We ran r2SCAN+rVV10 on PbInSeI (Pmn2₁, orthorhombic) and found that its net spin moment is 0.00 μB per atom.